Simulation summary

gas-phase reaction TiPhCl3 → TiCl3 + Ph by ωB97M(2)//PBE0-D3(BJ) (remark: not checked against measurements) -> bond dissociation enthalpy at 298 K 266.7 kJ/mol
the gas-phase reaction MoCl5(NH3) → MoCl5 + NH3 by PBE0-D3(BJ) (remark: this method missed its lab check) -> bond dissociation enthalpy at 298 K 102.5 kJ/mol, reaction entropy at 298 K and 1 bar 150 J/(mol K)
gas-phase reaction InCl2(dmae) → InCl2 + dmae, dmae: 2-dimethylaminoethoxo by ωB97M(2)//PBE0-D3(BJ) (remark: not checked against measurements) -> bond dissociation enthalpy at 298 K 403.1 kJ/mol
gas-phase reaction GaMe3(NMe3) → GaMe3 + NMe3 by PBE0-D3(BJ) (remark: this method missed its lab check) -> bond dissociation enthalpy at 298 K 81.0 kJ/mol, reaction entropy at 298 K and 1 bar 176 J/(mol K)
the gas-phase reaction Ga(nacnac) → Ga + nacnac, nacnac: N,N'-dimethyl-2,4-pentanediiminato by PBE0-D3(BJ) (remark: not checked against measurements) -> bond dissociation enthalpy at 298 K 384.9 kJ/mol, reaction entropy at 298 K and 1 bar 165 J/(mol K)
gas-phase reaction TeMe(iPr) → TeMe + iPr by ωB97M(2)//PBE0-D3(BJ) (remark: spin-orbit coupling is treated only roughly) -> bond dissociation enthalpy at 298 K 211.6 kJ/mol
the gas-phase reaction SiMe3(NEtMe) → SiMe2(NEtMe) + Me by r²SCAN-D4//PBE0-D3(BJ) -> bond dissociation enthalpy at 298 K 346.6 kJ/mol
the gas-phase reaction Ti(NHMe)4 → Ti(NHMe)3 + NHMe by ωB97M(2)//PBE0-D3(BJ) (remark: not checked against measurements) -> bond dissociation enthalpy at 298 K 346.7 kJ/mol
gas-phase reaction Ru(iPr-fmd)3 → Ru(iPr-fmd)2 + iPr-fmd, iPr-fmd: N,N'-diisopropylformamidinato by ωB97M(2)//PBE0-D3(BJ) (remark: not checked against measurements) -> bond dissociation enthalpy at 298 K 306.1 kJ/mol
gas-phase reaction IrCp(C4H6) → Ir(C4H6) + Cp, C4H6: butadiene by r²SCAN-D4//PBE0-D3(BJ) (remark: not checked against measurements) -> bond dissociation enthalpy at 298 K 497.9 kJ/mol
gas-phase reaction Fe(triaz)3 → Fe(triaz)2 + triaz, triaz: 1,3-diisopropyltriazenido by r²SCAN-D4//PBE0-D3(BJ) (remark: not checked against measurements; the functionals disagree widely; a ground state's spin is unsure) -> bond dissociation enthalpy at 298 K 229.1 kJ/mol
gas-phase reaction AlMe(OH)2 → Al(OH)2 + Me by r²SCAN-D4//PBE0-D3(BJ) (remark: not checked against measurements) -> bond dissociation enthalpy at 298 K 324.0 kJ/mol
gas-phase reaction Cu(hfac)2(NH2Me) → Cu(hfac)2 + MeNH2, hfac: hexafluoroacetylacetonato by ωB97M(2)//PBE0-D3(BJ) (remark: this method missed its lab check) -> bond dissociation enthalpy at 298 K 77.4 kJ/mol
gas-phase reaction NBr3 → NBr2 + Br by ωB97M-V//PBE0-D3(BJ) (remark: not checked against measurements) -> bond dissociation enthalpy at 298 K 108.0 kJ/mol, Gibbs energy of reaction at 298 K and 1 bar 67 kJ/mol, Gibbs energy of reaction at 500 K and 1 bar 39 kJ/mol, Gibbs energy of reaction at 700 K and 1 bar 11 kJ/mol
the gas-phase reaction Mg(dmamp)2 → Mg(dmamp) + dmamp, dmamp: 1-dimethylamino-2-methyl-2-propoxo by ωB97M-V//PBE0-D3(BJ) (remark: not checked against measurements) -> bond dissociation enthalpy at 298 K 499.8 kJ/mol, Gibbs energy of reaction at 298 K and 1 bar 432 kJ/mol, Gibbs energy of reaction at 500 K and 1 bar 383 kJ/mol, Gibbs energy of reaction at 700 K and 1 bar 334 kJ/mol
gas-phase reaction Zn(C5Me5)2 → Zn(C5Me5) + C5Me5 by PBE0-D3(BJ) (remark: not checked against measurements) -> bond dissociation enthalpy at 298 K 219.7 kJ/mol, reaction entropy at 298 K and 1 bar 198 J/(mol K)
gas-phase reaction PMe2(NHMe) → PMe2 + NHMe by ωB97M-V//PBE0-D3(BJ) (remark: not checked against measurements) -> bond dissociation enthalpy at 298 K 319.7 kJ/mol, Gibbs energy of reaction at 298 K and 1 bar 266 kJ/mol, Gibbs energy of reaction at 500 K and 1 bar 230 kJ/mol, Gibbs energy of reaction at 700 K and 1 bar 195 kJ/mol
gas-phase reaction SbMe → Sb + Me by PBE0-D3(BJ) -> bond dissociation enthalpy at 298 K 209.3 kJ/mol, reaction entropy at 298 K and 1 bar 111 J/(mol K)
the gas-phase reaction AlBr3(NMe3) → AlBr3 + NMe3 by ωB97M(2)//PBE0-D3(BJ) (remark: this method missed its lab check) -> bond dissociation enthalpy at 298 K 180.5 kJ/mol
the gas-phase reaction Re(CO)4 → Re(CO)3 + CO by ωB97M(2)//PBE0-D3(BJ) (remark: not checked against measurements) -> bond dissociation enthalpy at 298 K 205.2 kJ/mol
gas-phase reaction BiH2(NiPr2) → BiH2 + NiPr2 by ωB97M-V//PBE0-D3(BJ) (remark: not checked against measurements) -> bond dissociation enthalpy at 298 K 151.7 kJ/mol, Gibbs energy of reaction at 298 K and 1 bar 99 kJ/mol, Gibbs energy of reaction at 500 K and 1 bar 63 kJ/mol, Gibbs energy of reaction at 700 K and 1 bar 28 kJ/mol
the gas-phase reaction TiCl2(OH)2 → TiCl(OH)2 + Cl by PBE0-D3(BJ) -> bond dissociation enthalpy at 298 K 390.6 kJ/mol, reaction entropy at 298 K and 1 bar 139 J/(mol K)
gas-phase reaction TiCl4(NH3) → TiCl4 + NH3 by ωB97M(2)//PBE0-D3(BJ) (remark: not checked against measurements) -> bond dissociation enthalpy at 298 K 64.6 kJ/mol
gas-phase reaction WF4Cl2 → WF3Cl2 + F by ωB97M-V//PBE0-D3(BJ) -> bond dissociation enthalpy at 298 K 409.3 kJ/mol, Gibbs energy of reaction at 298 K and 1 bar 360 kJ/mol, Gibbs energy of reaction at 500 K and 1 bar 326 kJ/mol, Gibbs energy of reaction at 700 K and 1 bar 292 kJ/mol
the gas-phase reaction SiCl3(OSiH3) → SiCl3 + OSiH3 by CCSD(T)//PBE0-D3(BJ) (remark: not checked against measurements) -> bond dissociation enthalpy at 298 K 569.4 kJ/mol
gas-phase reaction Co(CO)2(NO)(NH3) → Co(CO)(NO)(NH3) + CO by ωB97M-V//PBE0-D3(BJ) (remark: this method missed its lab check; the functionals disagree widely; spin-contaminated) -> bond dissociation enthalpy at 298 K 98.8 kJ/mol, Gibbs energy of reaction at 298 K and 1 bar 52 kJ/mol, Gibbs energy of reaction at 500 K and 1 bar 20 kJ/mol, Gibbs energy of reaction at 700 K and 1 bar -12 kJ/mol
gas-phase reaction HfEt3 → HfEt2 + Et by CCSD(T)//PBE0-D3(BJ) (remark: not checked against measurements) -> bond dissociation enthalpy at 298 K 263.2 kJ/mol
the gas-phase reaction InH2(hmds) → InH2 + hmds, hmds: bis(trimethylsilyl)amido by r²SCAN-D4//PBE0-D3(BJ) (remark: not checked against measurements) -> bond dissociation enthalpy at 298 K 317.3 kJ/mol
gas-phase reaction InCl2(NMe2) → InCl2 + NMe2 by ωB97M-V//PBE0-D3(BJ) (remark: not checked against measurements) -> bond dissociation enthalpy at 298 K 231.7 kJ/mol, Gibbs energy of reaction at 298 K and 1 bar 177 kJ/mol, Gibbs energy of reaction at 500 K and 1 bar 138 kJ/mol, Gibbs energy of reaction at 700 K and 1 bar 100 kJ/mol
gas-phase reaction Ir(EtCp)(CO)2 → Ir(EtCp)(CO) + CO by ωB97M(2)//PBE0-D3(BJ) (remark: not checked against measurements; a ground state's spin is unsure) -> bond dissociation enthalpy at 298 K 294.6 kJ/mol
gas-phase reaction BiH2(NCO) → BiH2 + NCO by r²SCAN-D4//PBE0-D3(BJ) (remark: not checked against measurements) -> bond dissociation enthalpy at 298 K 269.9 kJ/mol
gas-phase reaction Zr(NMe2)2(OH)2 → Zr(NMe2)(OH)2 + NMe2 by r²SCAN-D4//PBE0-D3(BJ) (remark: not checked against measurements) -> bond dissociation enthalpy at 298 K 327.4 kJ/mol